crystal, symmetry, case, functional, result
Ni5Ca, P6/mmm, -, DFT-PBEsol, formation enthalpy -0.07 eV atom⁻¹
MoVTaO8, Cm, +2% [001] uniaxial strain, hybrid DFT (HSE06), computed electronic band gap 2.34 eV